DFT results

Crystal; Space group; System; Functional; Remark; Result; observed
AsBrZn2; P3m1; -; r²SCAN; -; calculated band gap 0.00 eV; -
TaNbP2; Pmm2; -1% uniaxial strain along [010]; GGA-PBEsol; doubtful; density of states within about 0.2 eV of the Fermi level 0.103 states/eV per atom; -
HfSe2SnTe2; -; 2D sheet; rSCAN; -; density of states within about 0.2 eV of the Fermi level 0.241 states/eV per atom; -
SnGe4Se2Te3; I4mm; -; PET-OMat-S (machine-learned potential); -; energy of formation -0.14 eV/atom; -
ordered Al0.5InGa0.5O3; R3; -; GGA-PBE; doubtful; hole mass (harmonic mean over directions) 2.019 m_e; -
Ca2HP; P3m1; -; GGA-PBE; -; volume 24.7 Å³/atom; -
GePb2SSe2; Immm; -; GGA-PBEsol; -; "density 7.390 g/cm³; mean distance to the nearest neighbour 2.848 Å; lattice constant a 4.104 Å; lattice constant b 5.918 Å; lattice constant c 12.53 Å; mean distance from the Ge site to its 6 nearest neighbours 2.852 Å"; -
W2MoO9; Cmmm; -0.8% uniaxial strain along [001]; GGA-PBE; doubtful: the gap is so narrow that the bands may be inverted; hole mass (harmonic mean over directions) 1.889 m_e; -
ordered Cd0.5Zn0.5S0.5Se0.5; Pmm2; -0.8% axial strain in the [001] direction; GGA-PBE; -; "longest distance from Se to its first shell of neighbours 2.650 Å; mean transverse strain 0.325 %"; -
fluorite-type CoSi2; Fm-3m; +3% uniaxial strain along [111]; PET-OMat-S (machine-learned potential); without LO-TO splitting; top optical phonon 339 cm-1; -
ordered SrZr0.5Ti0.5O3; Amm2; -; GGA-PBE; -; lowest optical phonon at the zone centre (negative if imaginary) -257.3 cm⁻¹; -
Se2Te5Zn7; R3m; -; GGA-PBE; -; volume 27.8 Å³/atom; -
cubic lead titanate; -; 8 GPa; LDA; -; mean electron mass 0.63 m_e; -
Ba6O18TiV5; P1; -; PBE+U; -; volume 13.4 Å³/atom; -
HgMnSeTe; R-3m; -; LDA; -; volume 21.7 Å³/atom; -
ordered Si3.5Ge1.5C2; R3m; 3 GPa; rev-vdW-DF2; -; "lattice constant a 3.023 Å; lattice constant c 74.07 Å; density 3.932 g/cm³; mean distance to the nearest neighbour 2.063 Å; shortest distance from C to its first shell of neighbours 1.850 Å; longest distance from C to its first shell of neighbours 1.911 Å"; -
Sn3N4; P31c; +2.4% uniaxial strain along [1-100]; SevenNet-l3i5 (machine-learned potential); -; volume 17.7 Å³/atom; -
Ga2Al3As5; I-4m2; +0.8% biaxial strain in the (001) plane; revPBE+D3(BJ); -; calculated smallest direct gap 1.232 eV; -
Cd3Br4Cl2; P-1; -1.2% biaxial strain in the (100) plane; r²SCAN+D3(BJ); -; "lattice constant a 6.650 Å; lattice constant b 6.736 Å; lattice constant c 6.743 Å; density 4.918 g/cm³; mean distance to the nearest neighbour 2.700 Å; shortest distance from Br to its first shell of neighbours 2.761 Å"; -
ordered Zr0.5Ti0.5O2; Pc; -; LDA; -; "lattice constant a 4.912 Å; lattice constant b 4.915 Å; lattice constant c 5.292 Å; density 5.313 g/cm³; mean distance to the nearest neighbour 1.899 Å; β of the conventional cell 96.43 °"; Zr0.5Ti0.5O2 (orthorhombic, Pbcn): density = 5.15 g/cm³ (theoretical density from unit cell)
ZrMoS4; -; sheet, +2% biaxial strain in its plane; GGA-PBEsol; -; work function 6.19 eV; -
CHfNTa; P3m1; -; GGA-PBEsol; -; "density of states within about 0.2 eV of the Fermi level 0.670 states/eV per atom; mean Fermi velocity 3.208 10⁵ m/s"; -
Ga2Ge2Te5; P-3m1; -; GGA-PBE; doubtful: it includes the strain energy of another functional's geometry; energy of formation -0.12 eV/atom; -
BAlNP; R3m; +2% biaxial strain in the (0001) plane; GGA-PBEsol; -; strain normal to the (0001) plane -0.590 %; -
CO4Si; I41md; -; r²SCAN; -; "lattice constant a 5.486 Å; lattice constant c 7.544 Å; density 3.046 g/cm³; mean distance to the nearest neighbour 1.411 Å; shortest distance from C to its first shell of neighbours 1.160 Å; longest distance from C to its first shell of neighbours 1.160 Å"; -
HfZr2CN2; P3m1; -; LAK; doubtful: it includes the strain energy of another functional's geometry; energy of formation -1.60 eV/atom; -
Y2O3; R-3c; -2.4% biaxial strain in the (11-20) plane; PET-OMat-S (machine-learned potential); -; "energy relative to the unstrained cell 12.18 meV/atom; mean in-plane stress, positive in tension -5.651 GPa"; -
InAl3N4; Cm; +1% uniaxial strain along [001]; GGA-PBEsol; -; mean electron mass 0.24 m_e; -
Al3O6Sc; R3; -; r²SCAN; -; "shear modulus (Hill average) 127.6 GPa; Young's modulus (Hill average) 322.7 GPa; elastic constant C11 434.8 GPa; elastic constant C12 177.2 GPa; elastic constant C13 116.5 GPa"; -
ordered Ta0.75Nb0.25NO; Cm; +1% (001) biaxial strain; r²SCAN; -; "energy relative to the unstrained cell 3.715 meV/atom; mean in-plane stress, positive in tension 4.647 GPa"; -
AsCaClSr; Pmmm; -; r²SCAN; -; volume 28.5 Å³/atom; -
Cd2Mg2S3Se; Cm; -; SevenNet-l3i5 (machine-learned potential); -; "shear modulus (Hill average) 16.49 GPa; Young's modulus (Hill average) 44.60 GPa; Poisson's ratio (Hill average) 0.352; longitudinal speed of sound in a polycrystal 4.461 km/s; transverse speed of sound in a polycrystal 2.130 km/s; elastic Debye temperature 242.0 K"; -